Simulation summary

## ferroelectric orthorhombic ZrO2(110) on a fcc Au(110) substrate
r2SCAN+rVV10 results
remark: an idealized interface; this method failed its lab check
inverse areal capacitance of the interface with ions held fixed: 1.7 m²/F
ΔEOT (frozen ions): 0.6 Å

## SiO2(001) (I-42d) (distorted by relaxation) on a tetragonal WSi2(001) substrate
r2SCAN+rVV10 results
remark: an idealized interface; this method failed its lab check
inverse areal capacitance of the interface with ions held fixed: 0.4 m²/F
ΔEOT (frozen ions): 0.1 Å